Simulation summary

With PET-OMat-S (machine-learned potential), we obtain for Bi3KMg2Zn2 (R-3m, no. 166) a G_VRH of 12.34 GPa, a Hill-averaged Young's modulus of 31.41 GPa, a C11 of 52.91 GPa, a C12 of 16.55 GPa, a C13 of 11.37 GPa and a C33 of 31.08 GPa.
With PET-OMAD-S (machine-learned potential), we obtain for Mg5Se2S2Te (Cm) a G_VRH of 41.37 GPa, a Hill-averaged Young's modulus of 102.0 GPa, a highest zone-center phonon frequency of the computed cell of 303.4 cm^-1, a mixing enthalpy with respect to I4/m Mg5Se4Te and I4/m Mg5S4Te of 5.186 meV per atom, a ν_H of 0.233 and a polycrystalline longitudinal elastic wave velocity v_l of 5.542 km/s.
Calculations on CuMgZr4 (P4/mmm, no. 123) with MACE-MPA-0 (machine-learned potential) yield a G_VRH of 32.98 GPa, a Hill-averaged Young's modulus of 85.30 GPa, a C11 of 124.4 GPa, a C12 of 30.93 GPa, a C13 of 56.88 GPa and a C33 of 82.64 GPa.
With PET-OMat-S (machine-learned potential), we obtain for B3V (C2/m, no. 12) a G_VRH of 231.7 GPa, a Hill-averaged Young's modulus of 534.6 GPa, a ν_H of 0.153, a polycrystalline longitudinal elastic wave velocity v_l of 11.29 km/s, an isotropic aggregate V_S of 7.226 km/s and an elastic Debye temperature θ_D of 1192 K.
With MACE-MPA-0 (machine-learned potential), we obtain for Nb4AlSiC2 (P-6m2) a G_VRH of 88.70 GPa, a Hill-averaged Young's modulus of 227.4 GPa, a C11 of 274.9 GPa, a C12 of 120.1 GPa, a C13 of 127.6 GPa and a C33 of 263.0 GPa.
Calculations on Ca2SrZn2 (Cmmm, no. 65) with PET-OMAD-S (machine-learned potential) yield a G_VRH of 12.52 GPa, a Hill-averaged Young's modulus of 31.93 GPa, a ν_H of 0.275, a polycrystalline longitudinal elastic wave velocity v_l of 3.527 km/s, an isotropic aggregate V_S of 1.964 km/s and an elastic Debye temperature θ_D of 208.3 K.
With r2SCAN meta-GGA, we obtain for RuTa2 (Fmmm, no. 69) a G_VRH of 79.37 GPa, a Hill-averaged Young's modulus of 215.4 GPa, a ν_H of 0.357, a polycrystalline longitudinal elastic wave velocity v_l of 4.789 km/s, an isotropic aggregate V_S of 2.258 km/s and an elastic Debye temperature θ_D of 297.4 K.
Calculations on ordered InAs0.2Sb0.8 (Cm, no. 8) with MACE-MPA-0+D3(BJ) (machine-learned potential) yield a G_VRH of 17.17 GPa, a Hill-averaged Young's modulus of 45.83 GPa, a ν_H of 0.334, a calculated Vickers hardness (empirical relation) of 2.593 GPa, a polycrystalline longitudinal elastic wave velocity v_l of 3.498 km/s and an isotropic aggregate V_S of 1.746 km/s.
Calculations on Al2HfTa2 (P4/mbm, no. 127) with MACE-MPA-0 (machine-learned potential) yield a G_VRH of 81.09 GPa, a Hill-averaged Young's modulus of 211.5 GPa, a C11 of 284.3 GPa, a C12 of 89.32 GPa, a C13 of 160.9 GPa and a C33 of 227.0 GPa.
Calculations on ordered CuGa2PSe0.5S1.5 (C2, no. 5) with HSE06 hybrid DFT yield a G_VRH of 41.00 GPa, a Hill-averaged Young's modulus of 104.8 GPa, a mixing enthalpy with respect to I-4m2 CuGa2PSe2 and I-4m2 CuGa2PS2 of 1.058 meV per atom, a ν_H of 0.278, a polycrystalline longitudinal elastic wave velocity v_l of 5.472 km/s and an isotropic aggregate V_S of 3.033 km/s.
With PET-OMat-S (machine-learned potential), we obtain for C3SiTiW (P3m1, no. 156) a G_VRH of 58.23 GPa, a Hill-averaged Young's modulus of 158.6 GPa, a C11 of 295.1 GPa, a C12 of 130.3 GPa, a C13 of 123.8 GPa and a C33 of 382.4 GPa.
Calculations on Ga3LaRh (I4mm, no. 107) with PET-OMAD-S (machine-learned potential) yield a G_VRH of 21.52 GPa, a Hill-averaged Young's modulus of 59.67 GPa, a C11 of 108.7 GPa, a C12 of 70.82 GPa, a C13 of 72.70 GPa and a C33 of 143.5 GPa.
Calculations on CuInS2 (Pnma, no. 62) with PET-OMAD-S (machine-learned potential) yield a G_VRH of 26.72 GPa, a Hill-averaged Young's modulus of 71.64 GPa, a ν_H of 0.340, a polycrystalline longitudinal elastic wave velocity v_l of 4.582 km/s, an isotropic aggregate V_S of 2.254 km/s and an elastic Debye temperature θ_D of 281.7 K. In the lab, CuInS2 (chalcopyrite, I-42d) shows a Debye temperature of 264 K.
Calculations on AsYZr (I4/mmm, no. 139) with PET-OMAD-S (machine-learned potential) yield a G_VRH of 50.01 GPa, a Hill-averaged Young's modulus of 126.5 GPa, a C11 of 133.6 GPa, a C12 of 87.41 GPa, a C13 of 49.48 GPa and a C33 of 168.6 GPa.
With GFN1-xTB (tight binding), we obtain for 2H-CSi (P6_3mc, no. 186) a G_VRH of 132.9 GPa, a Hill-averaged Young's modulus of 327.2 GPa, a C11 of 396.5 GPa, a C12 of 121.8 GPa, a C13 of 80.01 GPa and a C33 of 469.4 GPa. In experiments on CSi (hexagonal (α), P63mc), the shear modulus is 168.3 GPa (293 K). In experiments on CSi (phase not stated), the Young's modulus is 450 GPa (ceramic, 298 K).
Calculations on InMoO4 (I4_1md, no. 109) with MACE-MPA-0 (machine-learned potential) yield a G_VRH of 61.55 GPa, a Hill-averaged Young's modulus of 165.9 GPa, a C11 of 306.9 GPa, a C12 of 50.90 GPa, a C13 of 157.9 GPa and a C33 of 332.3 GPa.